Computed values

At the r2SCAN level, CsNaO in P2₁/c shows a formation energy of -1.20 eV per atom.

At the r2SCAN+rVV10 level, CaSn₃F₈ in Ia3̄ shows a formation energy of -2.88 eV per atom.

According to r2SCAN, NbZn₂Al in P4/mmm has a formation energy of -0.33 eV per atom.

According to r2SCAN, Rb₂Na₂ZnP₂ in R3̄m has a formation energy of -0.46 eV per atom.

At the r2SCAN level, BaGaSbO in Pmn2₁ shows a formation energy of -1.66 eV per atom.

At the r2SCAN level, KBi₂O₂F₃ in I4/mmm shows a formation energy of -2.17 eV per atom.

According to r2SCAN, KNa₂Au₃H₉ in I4/mmm has a formation energy of -0.17 eV per atom.

At the r2SCAN level, CaPaNi₂P₂ in P3̄m1 shows a formation energy of -1.16 eV per atom.

At the r2SCAN+rVV10 level, TiO(OH)2 in Amm2 shows a formation energy of -2.16 eV per atom.

According to r2SCAN+rVV10, Sc₂CI₂ in P3̄m1 has a formation energy of -1.10 eV per atom.

At the r2SCAN+rVV10 level, BaTiS₃ in Cmc2₁ shows a formation energy of -1.98 eV per atom.

At the PBEsol level, ScAgHg₂ in Fm3̄m shows a formation energy of -0.37 eV per atom.